Computed values

DD-r²SCAN predicts that the complex formed by Pt at a substitutional site and the Na interstitial (Pt_Si–Na_i) in Si-I (most favourable atomic arrangement for each defect charge) (remark: the spin is unsure) has an acceptor ionization energy (0/1-) of 0.90 eV, a dε(0/-1)/dP, referenced to the VBM of -3 meV/GPa and a ∂(E_CBM − ε(0/-1))/∂P of -14 meV/GPa. DD-r²SCAN predicts that Nb on Hf's site next to interstitial H in monoclinic HfO2 in P21/c (net spin 1 μB at charge +1 and 0 μB at charge 0, in a metastable form at charge +1) has a (1+/0) thermodynamic transition level above the valence band edge of 4.02 eV and a donor ionization energy (1+/0) of 2.56 eV. DFT-HSE06 predicts that the complex formed by a C-on-Si substitution and a Hf-on-Si substitution (CSi–HfSi) in beta-N4Si3 in P6_3/m, #176 (most favourable atomic arrangement for each defect charge) (remark: not checked against measurements) has an acceptor ionization energy (0/1-) of 3.51 eV, a dε(0/-1)/dP, referenced to the VBM of 8 meV/GPa and a ∂(E_CBM − ε(0/-1))/∂P of 6 meV/GPa. DFT-r2SCAN predicts that the complex formed by an O-on-C substitution and a Sc-on-Si substitution (OC–ScSi) in 4H-CSi (C_h–Si_k site pair, total magnetization 0 μ_B (q = +1) and 1 μ_B (q = 0)) (remark: this method missed its lab check) has a (1+/0) thermodynamic transition level above the valence band edge of 2.07 eV and a donor ionization energy (1+/0) of 0.53 eV. rev-vdW-DF2 predicts that F on S's site in free-standing monolayer WS2 (2H) under 4% biaxial tension (remark: such values missed their lab check) has a (1+/0) thermodynamic transition level above the valence band edge of 0.39 eV, a donor ionization energy (1+/0) of 0.62 eV and an ε(+1/0) vs. vacuum of -5.35 eV. DFT-HSE06 gives the complex formed by a Nb-on-Zr substitution and a vacant O site (NbZr–VO) in monoclinic O2Zr in P2_1/c, #14 (most favourable atomic arrangement for each defect charge) (remark: not checked against measurements) an acceptor ionization energy (0/1-) of 4.58 eV, a dε(0/-1)/dP, referenced to the VBM of 16 meV/GPa and a ∂(E_CBM − ε(0/-1))/∂P of -19 meV/GPa. HISS predicts that the complex formed by a La-on-Al substitution and a vacant O site (LaAl–VO) in alpha-Al2O3 in R-3c, #167 (total spin moment of 1 μB in the +3 charge state and 0 μB in the +2 charge state) (remark: this method missed its lab check) has a (3+/2+) thermodynamic transition level above the valence band edge of 0.76 eV and a (3+/2+) thermodynamic transition level below the conduction band edge of 8.69 eV. DFT-HSE06 predicts that P on O's site in beta-Ga2O3 in C2/m (on the 4i site with 3 Ga neighbours at a mean 1.87 Å) (remark: the host's gap may be too narrow; not checked against measurements) has a (5+/1+) thermodynamic transition level above the valence band edge of 2.33 eV and a (5+/1+) thermodynamic transition level below the conduction band edge of 1.87 eV.